Q: What does DFT-r2SCAN give for Sc4CTe2S (space group P2/m)?
A: The 5p-projected electron count per Te site in the occupied bands is 4.7, the mean energy of the filled tellurium 5p states measured from the Fermi level is -3.61 eV, the 3p-projected electron count per S site in the occupied bands is 4.8 and the mean energy of the filled sulfur 3p states measured from the Fermi level is -5.34 eV.

Task: estimate the DFT-r2SCAN result for Sr2La4Mg2RuO12 (space group P4/nmm, tetragonal).
Answer: Sr 4d partial density of states at the Fermi level per eV per Sr atom 0.024, La 5d partial density of states at the Fermi level per eV per La atom 0.002, La 4f partial density of states at the Fermi level per eV per La atom 0.001, Ru 4d partial density of states at the Fermi level per eV per Ru atom 0.92 and O 2p partial density of states at the Fermi level per eV per O atom 0.034

Task: estimate the DFT-r2SCAN result for LaAg5 (space group P6/mmm, hexagonal).
Answer: mean atomic volume 21.6 Å³/atom

Task: estimate the DFT-r2SCAN result for palladium monosilicide (space group P4/nmm, tetragonal).
Answer: Pd 4d partial density of states at the Fermi level per eV per Pd atom 0.15 and Si 3p partial density of states at the Fermi level per eV per Si atom 0.22